First-principles data

[r2SCAN] intermetallic Mo2RuPd in I4/mmm: shear modulus G = 138 GPa, E = 355 GPa, Poisson ratio (ν) = 0.29, density = 11.3 g/cm^3, bulk modulus −V(∂P/∂V) = 278 GPa, elastic anisotropy index Aᵁ = 1.2
[r2SCAN+rVV10] Y4Sb2TeSe in P2/m: volume per atom = 28.0 A^3/atom
[r2SCAN] Al2Rh2CoFeHf2 in P-4m2: average Bader volume of Hf = 12.3 Å³, average Bader volume of Fe = 15.7 Å³, average Bader volume of Co = 15.6 Å³, average Bader volume of Rh = 22.4 Å³, average Bader volume of Al = 7.6 Å³
[r2SCAN+rVV10] ScNaPo2 in R-3m: electron effective mass in the ab plane = 0.56 m_0, electron effective mass along c = 1.2 m_0
[r2SCAN] intermetallic ScTiRuIr in F-43m: reflectance trough wavelength = 460 nm, reflectivity at the bottom of the spectral dip = 49 %
[r2SCAN] intermetallic TiPdPtCu in F-43m: average Bader volume of Ti = 9.1 Å³, average Bader volume of Pd = 16.7 Å³, average Bader volume of Pt = 20.2 Å³, average Bader volume of Cu = 11.3 Å³
[r2SCAN] Nb6InSi in Pm-3: 450 nm reflectance = 53 %, 550 nm reflectance = 56 %, 633 nm reflectance = 56 %, 650 nm reflectance = 55 %
[r2SCAN] CsCO2N6 in P21/c: second-order elastic constant C46 = 3.7 GPa
[r2SCAN] intermetallic Zr2Ni3Sn2 in R3m: Fermi-level DOS including spin-orbit effects = 0.42 per eV per atom
[r2SCAN] barium rhodium oxide (Ba2RhO4) in I4/mmm: mean-field critical temperature = 482 K, Weiss constant θ = 482 K, spin wave (SW) bandwidth WSW = 625 meV
[HSE06] potassium zinc bromide (K3ZnBr5) in I4/mcm: calculated energy gap = 4.71 eV
[r2SCAN+rVV10 shifted to the HSE06 gap] CoS2H in P21/m: calculated absorption threshold measured from the band-gap energy = 0.18 eV, absorption threshold for vertical transitions at α = 10 μm⁻¹ = 2.40 eV, direct-transition absorption coefficient α(589 nm) = 0.00 per μm, limiting efficiency of a 0.5-micrometre-thick solar cell based on the direct absorption spectrum = 18.2 %
[r2SCAN+rVV10 shifted to the HSE06 gap] potassium mercury tin selenide (K2HgSnSe4) in I-42m: real part of the refractive index at 589 nm with the electric field perpendicular to c = 2.64, n (E ∥ c, λ = 589 nm) = 2.99
[r2SCAN shifted to the HSE06 gap] BaBe2(BO3)F3 in P63: real part of the refractive index at 589 nm with the electric field perpendicular to c = 1.56, n (E ∥ c, λ = 589 nm) = 1.51
[r2SCAN+U] cesium nickel fluoride (Cs2NiF5) in P4/mmm: mean-field critical temperature = 253 K, Weiss constant θ = -260 K, spin wave (SW) bandwidth WSW = 129 meV, maximum spin-wave velocity = 80 km/s, lowest magnon propagation speed = 1.7 km/s
[r2SCAN] intermetallic La3Pt2Sn4 in C2/m: 450 nm reflectance = 45 %, 550 nm reflectance = 49 %, 633 nm reflectance = 50 %, 650 nm reflectance = 50 %
[r2SCAN+rVV10] potassium mercury indium selenide (KHg2InSe4) in I222: electron density-of-states effective mass = 0.28 m_0, effective density of states in the conduction band at 300 K = 3.8e+18 cm^-3, E_CB2 − E_CB1 = 2.11 eV, effective hole mass = 1.7 m_0, mdh* = 1.7 m_0, effective valence band density of states (300 K) = 5.5e+19 cm^-3
[r2SCAN+SOC] SrTeS3 in P21/m: energy separation of the spin-split valence bands = 0.00 meV, valence-band spin-splitting coefficient α = 0.00 eV Å, spin splitting of the conduction band = 0.00 meV, spin-splitting strength α in the conduction band = 0.00 eV Å
[HSE06] K3AcSb2O6 in P-3m1: calculated energy gap = 4.08 eV
[r2SCAN] intermetallic Ti8FeAg3 in P4/mmm: interstitial electron count per f.u. = 0.63
[r2SCAN+rVV10] GaSr2AsSe5 in Cmc21: dNN(Ga–Se) = 2.37 Å, dNN(As–Se) = 2.44 Å, dNN(Sr–Se) = 3.08 Å
[r2SCAN+U+rVV10] silver molybdenum chloride (Ag2MoCl6) in P-1: avg. Bader charge (Ag) = 0.65 e, avg. Bader charge (Mo) = 1.98 e, avg. Bader charge (Cl) = -0.55 e
[r2SCAN+U] indium vanadium oxide (In2VO5) in Pna21: O 2p PDOS per atom integrated over occupied states = 4.9, centre of gravity of the occupied O 2p states with respect to the top of the valence band = -4.02 eV
[r2SCAN+rVV10 shifted to the HSE06 gap] C8H14O8 in P-1: long-wavelength limit of the optical refractive index n∞ = 1.57, ε∞ = 2.46, refractive index n (λ = 589 nm) = 1.58, long-wavelength birefringence = 0.084, Δn at 589 nm = 0.088, constringence = 68